DFT results

| compound | symmetry | theory | work function Φ [eV] |
|---|---|---|---|
| (113) orthorhombic Sr₃Bi₄ surface | Cmcm, #63 | r²SCAN | 3.69 |
| (001) orthorhombic ZrPd surface | Cmcm, #63 | r²SCAN | 3.93 |